First-principles data

ordered InAs$_{0.25}$P$_{0.75}$ (space group P$\bar{4}$3m) by DFT (LDA) (remark: doubtful: it includes the strain energy of another functional's geometry) -> mixing energy relative to InP and InAs in the F$\bar{4}$3m structure 4.357 meV atom⁻¹